Calculated properties

Q: What does rev-vdW-DF2//r2SCAN+rVV10 give for the etch step (*O)3Si(OSi(CH3)3) + HF(g) + HF(g) → (*O)3SiF + HF(g) + Si(CH3)3(OH)(g) (HF replacing OSi(CH3)3, with a second HF as the proton's relay) on noncrystalline SiO₂ with a mixed termination of Me3SiO (2.1 per nm²) and OH (2.1 per nm²) (initial coordination shell of the reacting Si: 4 O at 1.59, 1.61, 1.65 and 1.65 Å, scissile bond 1.59 Å, supercell area 1.45 nm²) (remark: not checked against measurements; one patch of a glass that a learned potential made; one site of one small amorphous model)?
A: The coadsorption energy E_coads of both reactant molecules (negative = bound) is -0.90 eV.

Q: What does r2SCAN+rVV10 give for the etch step (*Ge)(*GeH)2GeF + HF(g) + NH3(g) → (*GeH)2GeF2 + *GeH + NH3(g) (HF breaking the Ge-Ge back bond, with NH3 as the proton's relay) on (110) surface of germanium with every outermost atom terminated by a single hydrogen atom (cell area 1.36 nm²) (remark: not checked against measurements)?
A: The coadsorption energy E_coads of both reactant molecules (negative = bound) is -1.08 eV, the energy of reaction for infinitely separated reactants and products is -0.05 eV, the adsorbed product complex energy with respect to the isolated reactants is -0.33 eV and the desorption energy of the gas-phase product is 0.28 eV.

Q: What does rev-vdW-DF2//r2SCAN+rVV10 give for the etch step (*N)3Si(OH) + H2O(g) + H2O(g) → (*N)2Si(OH)2 + *NH + H2O(g) (H2O breaking the Si-N back bond, with a second H2O as the proton's relay) on amorphous Si3N4 with 4.3 NH2 and 4.3 NH per nm² (at the Si that starts bonded to O at 1.65, N at 1.73, N at 1.78 and N at 1.79 Å, whose 1.78 Å bond breaks, 1.16 nm² cell) (remark: not checked against measurements; one patch of a glass that a learned potential made; one site of one small amorphous model; the surface is metastable, as it has a lower form)?
A: The coadsorption energy E_coads of both reactant molecules (negative = bound) is -1.39 eV and the rxn energy (sep. reactants → sep. products, best site found) is -1.52 eV.

Task: estimate the r2SCAN+rVV10 result for the etch step (*Si)2(*SiH)Si(NH2) + HF(g) + HF(g) → (*Si)(*SiH)SiF(NH2) + *SiH + HF(g) (HF breaking the Si-Si back bond, with a second HF as the proton's relay) on NH₂/H-terminated Si(100)-(2×1) (one of each per dimer, all NH₂ on one side of the row) (cell area 1.18 nm²) (remark: not checked against measurements).
Answer: coadsorption energy E_coads of both reactant molecules (negative = bound) -1.70 eV, energy of reaction for infinitely separated reactants and products -0.75 eV, rxn energy (sep. reactants → sep. products, best site found) -0.95 eV and adsorbed product complex energy with respect to the isolated reactants -1.15 eV

Task: estimate the r2SCAN+rVV10 result for the etch step (*Ge)2(*SiH)Ge(OH) + H2O(g) + H2O(g) → (*Ge)(*SiH)Ge(OH)2 + *GeH + H2O(g) (H2O breaking the Ge-Ge back bond, with a second H2O as the proton's relay) on (100) surface of Si₀.₅Ge₀.₅ in the 2×1 reconstruction with one H at each end of every dimer (cell area 1.22 nm²) (remark: not checked against measurements; one random arrangement of the alloy).
Answer: coadsorption energy E_coads of both reactant molecules (negative = bound) -1.03 eV, energy of reaction for infinitely separated reactants and products 0.34 eV, adsorbed product complex energy with respect to the isolated reactants -0.17 eV and desorption energy of the gas-phase product 0.51 eV